DFT results

r2SCAN+U predicts that Ba2NiTe4O10Cl2 (space group P-1) has a highest phonon frequency ω_max of 771 1/cm, a maximum ωLO(Γ) of 771 1/cm, a ⟨ωph⟩ of 290 1/cm, a Debye temperature from the first moment of the phonon density of states of 557 K, a largest phonon band gap of 87 1/cm and a vibrational energy at 0 K of 54.0 meV atom⁻¹.
r2SCAN+U gives inverse trirutile Cr2TeO6 a highest phonon frequency ω_max of 794 1/cm, a ⟨ωph⟩ of 433 1/cm, a Debye temperature from the first moment of the phonon density of states of 830 K, a largest phonon band gap of 79 1/cm, a vibrational energy at 0 K of 80.5 meV atom⁻¹ and a cv at 298 K of 0.476 J/(g K).
r2SCAN+rVV10 predicts that BaSrMnS3 (space group Pnma) has a highest phonon frequency ω_max of 324 1/cm, a ⟨ωph⟩ of 168 1/cm, a Debye temperature from the first moment of the phonon density of states of 322 K, a largest phonon band gap of 8 1/cm, a vibrational energy at 0 K of 31.2 meV atom⁻¹ and a cv at 298 K of 0.373 J/(g K).
r2SCAN predicts that SnNbS2 (space group P6_3/mmc) has a highest phonon frequency ω_max of 420 1/cm, a ⟨ωph⟩ of 218 1/cm, a Debye temperature from the first moment of the phonon density of states of 418 K, a largest phonon band gap of 63 1/cm, a vibrational energy at 0 K of 40.5 meV atom⁻¹ and a cv at 298 K of 0.323 J/(g K).
r2SCAN predicts that LaInTeO6 (space group P-31c) has a highest phonon frequency ω_max of 709 1/cm, a ⟨ωph⟩ of 352 1/cm, a Debye temperature from the first moment of the phonon density of states of 676 K, a largest phonon band gap of 28 1/cm, a vibrational energy at 0 K of 65.5 meV atom⁻¹ and a cv at 298 K of 0.360 J/(g K).
r2SCAN predicts that UOs2Si2 (space group I4/mmm) has a highest phonon frequency ω_max of 442 1/cm, a ⟨ωph⟩ of 225 1/cm, a Debye temperature from the first moment of the phonon density of states of 431 K, a largest phonon band gap of 150 1/cm, a vibrational energy at 0 K of 41.8 meV atom⁻¹ and a cv at 298 K of 0.163 J/(g K).
r2SCAN gives Zr2Sb (space group I4/mmm) a highest phonon frequency ω_max of 263 1/cm, a ⟨ωph⟩ of 149 1/cm, a Debye temperature from the first moment of the phonon density of states of 286 K, a largest phonon band gap of 0 1/cm, a vibrational energy at 0 K of 27.7 meV atom⁻¹ and a cv at 298 K of 0.235 J/(g K).
r2SCAN+rVV10 gives BaGa2Te4 (space group P4/nbm) a highest phonon frequency ω_max of 237 1/cm, a maximum ωLO(Γ) of 237 1/cm, a ⟨ωph⟩ of 113 1/cm, a Debye temperature from the first moment of the phonon density of states of 217 K, a largest phonon band gap of 27 1/cm and a vibrational energy at 0 K of 21.0 meV atom⁻¹.
r2SCAN gives SrPdIrO6 (space group P-31c) a highest phonon frequency ω_max of 699 1/cm, a ⟨ωph⟩ of 365 1/cm, a Debye temperature from the first moment of the phonon density of states of 701 K, a largest phonon band gap of 148 1/cm, a vibrational energy at 0 K of 67.9 meV atom⁻¹ and a cv at 298 K of 0.350 J/(g K).
r2SCAN+U gives Ba2FeO4 (space group P2_1/c) a highest phonon frequency ω_max of 729 1/cm, a maximum ωLO(Γ) of 724 1/cm, a ⟨ωph⟩ of 269 1/cm, a Debye temperature from the first moment of the phonon density of states of 516 K, a largest phonon band gap of 194 1/cm and a vibrational energy at 0 K of 50.0 meV atom⁻¹.
r2SCAN+rVV10 gives C4H8CuF2N2O2 (space group P2_1/c) a highest phonon frequency ω_max of 3357 1/cm, a maximum ωLO(Γ) of 3357 1/cm, a ⟨ωph⟩ of 1045 1/cm, a Debye temperature from the first moment of the phonon density of states of 2005 K, a largest phonon band gap of 1396 1/cm and a vibrational energy at 0 K of 194.3 meV atom⁻¹.
r2SCAN predicts that Gd5Pb3 (space group P63/mcm) has a highest phonon frequency ω_max of 145 1/cm, a ⟨ωph⟩ of 83 1/cm, a Debye temperature from the first moment of the phonon density of states of 159 K, a largest phonon band gap of 0 1/cm, a vibrational energy at 0 K of 15.5 meV atom⁻¹ and a cv at 298 K of 0.140 J/(g K).
r2SCAN+U gives BaSrNiWO6 (space group F-43m) a highest phonon frequency ω_max of 842 1/cm, a ⟨ωph⟩ of 313 1/cm, a Debye temperature from the first moment of the phonon density of states of 601 K, a largest phonon band gap of 89 1/cm, a vibrational energy at 0 K of 58.2 meV atom⁻¹ and a cv at 298 K of 0.355 J/(g K).
r2SCAN+U gives ZnNi9O10 (space group P-1) a highest phonon frequency ω_max of 569 1/cm, a maximum ωLO(Γ) of 569 1/cm, a ⟨ωph⟩ of 319 1/cm, a Debye temperature from the first moment of the phonon density of states of 613 K, a largest phonon band gap of 0 1/cm and a vibrational energy at 0 K of 59.4 meV atom⁻¹.
r2SCAN predicts that TiP2S6 (space group Fdd2) has a highest phonon frequency ω_max of 619 1/cm, a ⟨ωph⟩ of 277 1/cm, a Debye temperature from the first moment of the phonon density of states of 532 K, a largest phonon band gap of 83 1/cm, a vibrational energy at 0 K of 51.6 meV atom⁻¹ and a cv at 298 K of 0.621 J/(g K).
r2SCAN predicts that MgRuO4 (space group Pnc2) (remark: may be too low, without LO-TO splitting) has a highest phonon frequency ω_max of 758 1/cm.
r2SCAN predicts that Ca3Al3SbSi2O14 (space group P321) has a highest phonon frequency ω_max of 1053 1/cm, a maximum ωLO(Γ) of 1053 1/cm, a ⟨ωph⟩ of 447 1/cm, a Debye temperature from the first moment of the phonon density of states of 858 K, a largest phonon band gap of 32 1/cm and a vibrational energy at 0 K of 83.2 meV atom⁻¹.
r2SCAN gives AgHg3SbO6 (space group R-3c) a highest phonon frequency ω_max of 676 1/cm, a ⟨ωph⟩ of 280 1/cm, a Debye temperature from the first moment of the phonon density of states of 537 K, a largest phonon band gap of 118 1/cm, a vibrational energy at 0 K of 52.0 meV atom⁻¹ and a cv at 298 K of 0.242 J/(g K).
r2SCAN+rVV10 gives ThHTeI (space group R3m) a highest phonon frequency ω_max of 1004 1/cm, a maximum ωLO(Γ) of 1004 1/cm, a ⟨ωph⟩ of 297 1/cm, a Debye temperature from the first moment of the phonon density of states of 569 K, a largest phonon band gap of 555 1/cm and a vibrational energy at 0 K of 55.1 meV atom⁻¹.
r2SCAN gives Bi3Ga5O12 (space group Ia-3d) a highest phonon frequency ω_max of 718 1/cm, a ⟨ωph⟩ of 324 1/cm, a Debye temperature from the first moment of the phonon density of states of 622 K, a largest phonon band gap of 39 1/cm, a vibrational energy at 0 K of 60.3 meV atom⁻¹ and a cv at 298 K of 0.339 J/(g K).
r2SCAN+rVV10 gives Cs2Sn3Sb2S10 (space group P21/c) a highest phonon frequency ω_max of 372 1/cm, a maximum ωLO(Γ) of 372 1/cm, a ⟨ωph⟩ of 177 1/cm, a Debye temperature from the first moment of the phonon density of states of 340 K, a largest phonon band gap of 13 1/cm and a vibrational energy at 0 K of 32.9 meV atom⁻¹.
r2SCAN gives cubic double perovskite Ba2YIrO6 (remark: may be too low, without LO-TO splitting) a highest phonon frequency ω_max of 779 1/cm.
r2SCAN predicts that KAg3Mn(CN)6 (space group P312) has a highest phonon frequency ω_max of 2212 1/cm, a ⟨ωph⟩ of 442 1/cm, a Debye temperature from the first moment of the phonon density of states of 848 K, a largest phonon band gap of 1746 1/cm, a vibrational energy at 0 K of 82.2 meV atom⁻¹ and a cv at 298 K of 0.586 J/(g K).
r2SCAN+U predicts that CoCrSbO6 (space group P4_2nm) has a highest phonon frequency ω_max of 788 1/cm, a ⟨ωph⟩ of 428 1/cm, a Debye temperature from the first moment of the phonon density of states of 820 K, a largest phonon band gap of 34 1/cm, a vibrational energy at 0 K of 79.5 meV atom⁻¹ and a cv at 298 K of 0.478 J/(g K).